DFT results

compound & symmetry & method & bulk modulus B [GPa] \\
\hline
trigonal K$_{2}$Hf(PO$_{4}$)$_{2}$ & P-3 & r2SCAN & 44 \\